Relaxed structures from a DFT study of the reaction chd* → cyclo[CH2CHCHCHCHCH]* + H* on Ir(111) precovered with 2.9 PF3 per nm²

They can include metastable forms and reference structures, such as a clean host or a free molecule. Learned potentials proposed many of the starting structures, and made any amorphous part.

A slab (F9Ir96P3), relaxed in rev-vdW-DF2 with the first 64 atoms held:
108
Lattice="10.9144 0 0 -5.4572 9.4522 0 0 0 27.5" pbc="T T F"
Ir 1.364 0.788 6
Ir 4.093 0.788 6
Ir 6.822 0.788 6
Ir 9.55 0.788 6
Ir 0 3.151 6
Ir 2.729 3.151 6
Ir 5.457 3.151 6
Ir 8.186 3.151 6
Ir -1.364 5.514 6
Ir 1.364 5.514 6
Ir 4.093 5.514 6
Ir 6.822 5.514 6
Ir -2.729 7.877 6
Ir 0 7.877 6
Ir 2.729 7.877 6
Ir 5.457 7.877 6
Ir 0 0 8.228
Ir 2.729 0 8.228
Ir 5.457 0 8.228
Ir 8.186 0 8.228
Ir -1.364 2.363 8.228
Ir 1.364 2.363 8.228
Ir 4.093 2.363 8.228
Ir 6.822 2.363 8.228
Ir -2.729 4.726 8.228
Ir 0 4.726 8.228
Ir 2.729 4.726 8.228
Ir 5.457 4.726 8.228
Ir -4.093 7.089 8.228
Ir -1.364 7.089 8.228
Ir 1.364 7.089 8.228
Ir 4.093 7.089 8.228
Ir 0 1.575 10.456
Ir 2.729 1.575 10.456
Ir 5.457 1.575 10.456
Ir 8.186 1.575 10.456
Ir -1.364 3.938 10.456
Ir 1.364 3.938 10.456
Ir 4.093 3.938 10.456
Ir 6.822 3.938 10.456
Ir -2.729 6.301 10.456
Ir 0 6.301 10.456
Ir 2.729 6.301 10.456
Ir 5.457 6.301 10.456
Ir -4.093 8.665 10.456
Ir -1.364 8.665 10.456
Ir 1.364 8.665 10.456
Ir 4.093 8.665 10.456
Ir 1.364 0.788 12.684
Ir 4.093 0.788 12.684
Ir 6.822 0.788 12.684
Ir 9.55 0.788 12.684
Ir 0 3.151 12.684
Ir 2.729 3.151 12.684
Ir 5.457 3.151 12.684
Ir 8.186 3.151 12.684
Ir -1.364 5.514 12.684
Ir 1.364 5.514 12.684
Ir 4.093 5.514 12.684
Ir 6.822 5.514 12.684
Ir -2.729 7.877 12.684
Ir 0 7.877 12.684
Ir 2.729 7.877 12.684
Ir 5.457 7.877 12.684
Ir 0.002 0.009 14.913
Ir 2.733 0.006 14.887
Ir 5.466 0.011 14.914
Ir -1.354 2.351 14.912
Ir 1.362 2.357 14.916
Ir 4.102 2.358 14.916
Ir 6.816 2.351 14.914
Ir 0.014 4.719 14.888
Ir 2.733 4.731 14.916
Ir 5.455 4.719 14.887
Ir 8.189 4.713 14.896
Ir -1.351 7.093 14.896
Ir 1.379 7.085 14.912
Ir 4.086 7.083 14.912
Ir 6.817 7.092 14.899
Ir 2.735 9.449 14.887
Ir 2.746 1.558 17.068
Ir 8.204 1.562 17.069
Ir 1.361 3.938 17.068
Ir 4.114 3.937 17.068
Ir -1.363 3.954 17.068
Ir 6.836 3.954 17.074
Ir -2.713 6.292 17.075
Ir -0.011 6.292 17.073
Ir 5.497 6.293 17.069
Ir -4.066 8.636 17.073
Ir -1.371 8.643 17.069
Ir 1.382 8.66 17.069
Ir 4.095 8.66 17.071
Ir 0.015 1.566 17.304
Ir 5.473 1.568 17.303
Ir 2.741 6.294 17.303
P 0.022 1.565 19.458
P 5.474 1.569 19.458
P 2.74 6.291 19.458
F 4.81 0.372 20.227
F 10.262 0.37 20.226
F 1.396 1.572 20.222
F 6.847 1.591 20.223
F -0.668 2.744 20.232
F 4.772 2.746 20.227
F 2.107 5.072 20.223
F 4.107 6.351 20.227
F 2.001 7.445 20.227
